First-principles data

formula; space group; case; functional; remark; surface energy per unit area [J/m2]; expt.
Th3Bi2N2; I4/mmm; (001) surface; r2SCAN; -; 1.09; -
Mn2B3; Cmcm; (131) facet; r2SCAN; -; 1.89; -
Ga2SiSe; I-42d; (110) facet; r2SCAN; -; 0.72; -
27R-SiC; R3m; (10-11) surface; r2SCAN+rVV10; may be polar; 3.57; SiC (phase not stated): mean surface energy = 2.8 J/m² (ceramic)
Au2Sb3; R-3m; (0001) facet; r2SCAN+rVV10; -; 0.59; -
NaSr3SbO6; R-3c; (10-10) facet; r2SCAN; -; 1.28; -
Cu2MnSiTe4; I-42m; (111) facet; r2SCAN; may be polar; 0.43; -
LiNbO3-type MnTiO3; -; (11-20) facet; r2SCAN+U; -; 1.31; -
SrCaMnO4; I4mm; (100) facet; r2SCAN; -; 1.22; -
Na2MgBr4; Cmmm; (100) facet; r2SCAN; -; 0.22; -
Ho2O2Se; I4/mmm; (103) facet; r2SCAN; -; 0.93; -
Rb2LiAlH6; P-3m1; (10-10) facet; r2SCAN; -; 0.24; -